Simulation summary

DFT-HSE06 run on O vacancy near the interface of orthorhombic HfO2(100) on amorphous SiO2, site with 1 Hf and 1 Si neighbors in amorphous SiO2, 0.6 Å away from interface 1 (remark: one site in one model; a metastable level; this method missed its lab check; includes rebonding) finished: vertical level above valence band of orthorhombic HfO2 (charge +1 to 0) = 5.28 eV, relaxation energy after the vertical transition (charge +1 to 0) = 2.51 eV, vertical level above valence band of orthorhombic HfO2 (charge 0 to +1) = 0.33 eV, relaxation energy after the vertical transition (charge 0 to +1) = 2.43 eV, mass-weighted displacement ΔQ between the charge states (+1/0) = 13.4 amu^½ Å